According to r2SCAN+D4, a substitutional Cs impurity at the Ba site (14-fold site) in Ba5P4 [No. 64] (1 in every 20 substituted) has a substitution energy E_sub of 1.8 eV.